DFT results

[r2SCAN meta-GGA] TiNb2Ru3 (P-3m1, No. 164), (11-20) slab, 8.8 Å film: work function = 4.47 eV